crystal  symmetry  system  theory  remark  result
CrAl12  -  (001) film, about 8 Å thick  rMS-RPBEl  -  spin polarisation near the Fermi level -0.35 %; largest spin moment on one atom 1.843 μB
SmPdZn  No. 189  (10-10) surface plane, 6.2 Å thick film  DFT-PBEsol  -  spin polarisation near the Fermi level 92.42 %; largest spin moment on one atom 5.691 μB
Ni6ZnSn  No. 187  neutral Zn_Ni (site 2 of 2), 24-atom supercell  hybrid DFT (HSE06)  doubtful  spin polarisation near the Fermi level -18.73 %; net spin moment of the cell 8.259 μB
Hf4Co7Ge3Si3  R3m  neutral Co-on-Ge antisite, 34-atom cell  DFT (r2SCAN)  doubtful  spin polarisation near the Fermi level 7.62 %; net spin moment of the cell 3.002 μB; largest spin moment on one atom 1.952 μB
VSnS4  No. 13  2D form, 2-layer  DFT (LDA)  doubtful: differences from other cells or methods may come from unequal k-meshes, smearings or other settings  spin polarisation near the Fermi level 57.60 %
RuPd7  Fm-3m  Mo substituting for Ru, 1 in 4  HISS  -  spin polarisation near the Fermi level -68.06 %
FeRh2Al8  -  (001) film, about 11 Å thick (on the ordered crystal's own axes), with In for the outermost Al  hybrid DFT (HSE06)  doubtful  spin polarisation near the Fermi level 14.10 %; largest spin moment on one atom 2.160 μB
HfTaMn2  P4/mmm  (110) surface, 6.5 Å film  DFT-PBEsol  -  spin polarisation near the Fermi level -43.99 %
delta-AuSn  No. 194  Au-site vanadium, 1/16 substitution  optB88-vdW  -  spin polarisation near the Fermi level 6.88 %; largest spin moment on one atom 2.520 μB
BaYCo4P4  No. 123  neutral V_Y, 40-atom supercell  SOGGA11  -  spin polarisation near the Fermi level 9.61 %; net spin moment of the cell 5.013 μB; largest spin moment on one atom 0.332 μB
fcc Ag  -  Re_Ag, 1/27 substitution  DFT-PBEsol  -  spin polarisation near the Fermi level -22.64 %
FeIr3  No. 123  Y_Ir (site 2 of 2), 1/24 substitution  DFT (r2SCAN)  doubtful: the result may have an error that comes from the set-up or the analysis  spin polarisation near the Fermi level -3.92 %; net spin moment of the cell 0.440 μB
PuGe3  No. 221  (111) surface plane, 9.7 Å thick film  PBEsol+D3(BJ)  not the ground state  spin polarisation near the Fermi level 68.48 %; largest spin moment on one atom 4.785 μB
Y6CuBi2  P31m  neutral Bi-on-Y antisite (11-fold site), 27-atom cell  DFT (r2SCAN)  -  spin polarisation near the Fermi level 18.52 %
inverse trirutile WV2O6  -  (001) surface plane, 17.2 Å thick film  BEEF-vdW  doubtful: the cells may differ in a second way, such as a distortion that only some of them made, so their differences needn't come from the stated change  spin polarisation near the Fermi level 43.35 %
TbB12  No. 225  (001) surface plane, 7.4 Å thick film  HISS  doubtful: differences from other cells or methods may come from unequal k-meshes, smearings or other settings  spin polarisation near the Fermi level 32.94 %